Computed values

With transition-state theory on rev-vdW-DF2//r²SCAN+rVV10, we obtain for the reaction O-[C5H13O2Si]* + Ru(EtCp)2 → O-Ru(EtCp)* + [C5H13O2Si]EtCp (Ru(EtCp)2 = bis(ethylcyclopentadienyl)ruthenium) at a full inhibitor layer of trimethoxy(propyl)silane (bound by Si(nPr)(OMe)3 + H* → SiC5H13O2* + CH4O; 2.8 per nm²) on a-SiO$_2$ (4.1 OH/nm²) (surface cell area 1.45 nm², p = 10 Pa) (remark: not checked against measurements; from a constrained structure, not a true saddle; one patch of a glass that a learned potential made; the slab has a lower form; with estimated vibrations) an Arrhenius activation energy for reaction from the adsorbed state (250 °C) of 5.72 eV, a log10 of the rate constant from the adsorbed state in s⁻¹ at 250 °C of -44.0 and a log10 of the reaction probability at 250 °C of -57.7.